First-principles data

formula & space group & case & method & remark & substitutional energy [eV] \\
\hline
GaAl3As4 & P-3m1 & Si substituting for Al (site 2 of 2), 1 in 12 & DFT-LDA & doubtful: it includes the strain energy of another functional's geometry & 0.94 \\
BaCaSb4 & Pm & Bi substituting for Sb (site 4 of 4), 1 in 16 & MACE-MPA-0 (machine-learned potential) & - & 0.08 \\
GeSi5 & Imm2 & Ga substituting for Si (next to 2 Ge and 2 Si), 1 in 25 & DFT (PBE) & - & 0.51 \\
ScAlCO & R$\bar{3}$m & phosphorus atom occupying a carbon lattice site, 1-in-8 replacement & r2SCAN meta-GGA & doubtful & 0.35 \\
Ir$_{3}$Te$_{4}$Se$_{4}$ & P$\bar{1}$ & bromine atom occupying a selenium lattice site (3-fold site), 1-in-12 replacement & r2SCAN meta-GGA & doubtful: it includes the strain energy of another functional's geometry & 0.30 \\
ferroelectric sodium nitrite & - & fluorine atom occupying an oxygen lattice site, 1-in-16 replacement & r2SCAN meta-GGA & - & -0.49 \\
AlInN2 & Cm & As substituting for N (site 4 of 4), 1 in 16 & optB88-vdW & doubtful: it includes the strain energy of another functional's geometry & 2.97 \\
Au3CuSn4 & P-3m1 & In substituting for Sn (next to 3 Au and 3 Cu), 1 in 16 & r2SCAN meta-GGA & - & -0.32 \\
chalcopyrite copper indium diselenide & I$\bar{4}$2d & lead atom occupying an indium lattice site, 1-in-8 replacement & PET-MAD-S 1.6 (machine-learned potential) & - & 1.14 \\
RhPtO$_{4}$ & P3m1 & phosphorus atom occupying an oxygen lattice site (site 2 of 4), 1-in-16 replacement & SevenNet-l3i5 (machine-learned potential) & doubtful: it includes the strain energy of another functional's geometry & 1.64 \\
rock-salt TiN & Fm-3m & C substituting for N, 1 in 16 & DFT (PBE) & doubtful: it includes the strain energy of another functional's geometry & 1.39 \\
TaNbWP$_{3}$ & P3m1 & lead atom occupying a tantalum lattice site, 1-in-4 replacement & DFT (PBEsol) & doubtful: it includes the strain energy of another functional's geometry & 5.95 \\